First-principles data

an estimate of Ce³⁺'s light (r2SCAN+U ΔSCF and a learned potential's force constants, scaled to measurement) run on KLuZnSe3 [No. 63] finished: estimated E_em (Ce³⁺, 5d→4f) = 2.63 eV
r2SCAN meta-GGA run on TaReSi [No. 189], (11-21)-oriented surface finished: surface energy γ = 2.07 J m-2
HSE06 hybrid DFT run on Cd3BeTe4 [No. 121] finished: theoretical minimum direct band gap = 2.07 eV, theoretical band gap including spin-orbit coupling = 1.77 eV
r2SCAN meta-GGA run on CdAlSbSe [No. 24] finished: V/N = 29.0 Å^3/atom
r2SCAN+rVV10 run on ordered Mg0.75Cd0.25 [No. 221] finished: bulk elastic modulus = 45 GPa
r2SCAN meta-GGA run on Cu21Ag19 [P1] finished: bulk elastic modulus = 126 GPa
r2SCAN meta-GGA run on NiGaSn [No. 216], (111)-oriented surface, ISPIN = 1 finished: surface energy γ = 0.99 J m-2
a hydrogen-like model (on r2SCAN's band mass) run on Mg2SnGeN4 [No. 31], H_i center (remark: a hydrogen-like estimate) finished: donor ionization energy = 0.03 eV, distance of the deepest charge transition level from the closer band edge = 0.03 eV
r2SCAN+rVV10 run on Y10Tl3Sb3 [P-62m] finished: ρ = 6.88 g/cc, energy relative to the most stable decomposition products = -23 meV/atom, atomization energy per atom = 4.51 eV/atom, total DOS at the Fermi energy = 0.38 per eV per atom
r2SCAN+rVV10 run on Ti2CuSb3 [P-4m2] finished: bulk elastic modulus = 105 GPa
HSE06+D3 run on LiInP2Se6 [No. 5] finished: theoretical minimum direct band gap = 2.25 eV, theoretical band gap including spin-orbit coupling = 2.11 eV, ρ = 4.80 g/cc, energy relative to the most stable decomposition products = -27 meV/atom
r2SCAN meta-GGA run on MnFeAl [No. 129] finished: V/N = 13.4 Å^3/atom